Computed values

Formula, Symmetry, Case, Theory, Remark, Result
Ag2Pt5Zr, I4/mmm, -, WC, doubtful: it includes the strain energy of another functional's geometry, E_form -0.51 eV atom⁻¹
MnMgSe2, P-4m2, biaxially strained by +1% in the (001) plane, DFT-HSE06, -, mh* (harmonic average over directions) 0.414 m₀; maximum site-projected spin moment 4.495 μB
Bi8Te3, R-3m, biaxially strained by -1.5% in the (0001) plane, DFT-PBEsol, -, strain energy 3.278 meV per atom; ⟨σ∥⟩ (tension positive) -1.020 GPa
CdI2-type TiTe2, -, "uniaxial [11-20] strain of +1%, laterally clamped", HISS, -, DOS within ~0.2 eV of EF 0.234 states/eV per atom; average vF 4.404 10⁵ m/s
Rh8IrRuV2, C2/m, +3.6% shear deformation between [100] and [010], r2SCAN+SOC, -, DOS within ~0.4 eV of EF 0.890 states/eV per atom
In3Ga3P2Sb4, Cm, biaxially strained by -3% in the (001) plane, DFT-HSE06, -, theoretical minimum direct energy gap 0.178 eV
InLi7, P-1, -, DFT-r2SCAN, -, E_form -0.16 eV atom⁻¹
Ta3VIr2, Fmm2, on the lattice of Ta3VCo2, DFT-r2SCAN, -, mean NN distance 2.529 Å; mean distance between the iridium site and the 10 closest atoms 2.555 Å
As2SeO6, Ccce, -, DFT-HSE06, -, absorption edge at α = 10 μm⁻¹ 3.576 eV; optical reflectivity at a wavelength of 589 nm 21.59 %; index of refraction at 589 nm 2.736; optical constant k at λ = 589 nm 0.000; index of refraction at 193 nm 2.568; optical constant k at λ = 193 nm 1.786
C14H4Se12, P2_1, -, rev-vdW-DF2, doubtful: it includes the strain energy of another functional's geometry, E_form 0.52 eV atom⁻¹
C8H8O2Te2, P-1, at 6 GPa, optB88-vdW, -, theoretical energy gap 0.00 eV
ZnFeSc4, P4/mmm, -, DFT-PBEsol, -, average volume per atom 19.0 Å³/atom